CaPtSn (10-10) surface (#189), 12.7-Å-thick slab / HSE06 (remark: doubtful: it includes the strain energy of another functional's geometry) / surface formation energy: 0.95 J/m^2
W<sub>2</sub>Rh<sub>3</sub>Zn (110) surface (#123), 5.9-Å-thick slab / PBEsol / surface formation energy: 2.99 J/m^2
CsLuTe<sub>2</sub> (11-20) surface (#166), 8.8-Å-thick slab / PBEsol / surface formation energy: 0.39 J/m^2
Ti2InN (R3m), (11-20) surface, 7.6 Å film / PET-MAD-S 1.6 (machine-learned potential) / surface formation energy: 2.02 J/m^2
AgInSeTe (Cc), (010) surface, 13.3 Å film / HSE06 / surface formation energy: 0.27 J/m^2
LaYBC<sub>2</sub> (100) surface (#107), 9.4-Å-thick slab / WC (remark: doubtful: it includes the strain energy of another functional's geometry) / surface formation energy: 1.72 J/m^2
LaPtSbO6 (P312), (11-20) surface, 10.5 Å film / r2SCAN+rVV10 (remark: doubtful: it includes the strain energy of another functional's geometry) / surface formation energy: 1.78 J/m^2
gamma-TaNO (001) surface, 12.8-Å-thick slab / r²SCAN / surface formation energy: 1.23 J/m^2
TaMo (110) surface (#99), 6.8-Å-thick slab / PET-MAD-S 1.6 (machine-learned potential) / surface formation energy: 2.93 J/m^2
TiW (110) surface (#67), 5.1-Å-thick slab / PBEsol / surface formation energy: 2.92 J/m^2
Ta<sub>2</sub>WMn (110) surface (#225), 6.6-Å-thick slab / r²SCAN (remark: doubtful) / surface formation energy: 2.74 J/m^2
alpha-cristobalite silica (101) surface, 8.2-Å-thick slab / r²SCAN / surface formation energy: 1.20 J/m^2; vs experiment: SiO2 (phase not stated): mean surface energy 0.2577 J/m² (powder, filler surface in air, sum of dispersion and polar components, gravimetric wetting measurement)
Sc<sub>6</sub>PtSe<sub>2</sub> (10-10) surface (#189), 6.5-Å-thick slab / HSE12s (remark: doubtful: it includes the strain energy of another functional's geometry) / surface formation energy: 0.67 J/m^2
Cd<sub>3</sub>Zn<sub>2</sub>S<sub>2</sub>Se<sub>3</sub> (11-20) surface (#160), 4.1-Å-thick slab / PBEsol+D3(BJ) (remark: doubtful: it includes the strain energy of another functional's geometry) / surface formation energy: 0.55 J/m^2
WAl (P4/nmm), (001) surface, 11.6 Å film / rev-vdW-DF2 (remark: doubtful: it includes the strain energy of another functional's geometry) / surface formation energy: 1.47 J/m^2
MgSc<sub>3</sub>In<sub>2</sub> (110) surface (#123), 5.0-Å-thick slab / r²SCAN / surface formation energy: 1.11 J/m^2